Calculated properties

Q: What does rev-vdW-DF2 give for CF/Rh(211)?
A: The shortest bond from adsorbate C to surface Rh is 1.97 Å and the C-F bond length within the adsorbate is 1.34 Å.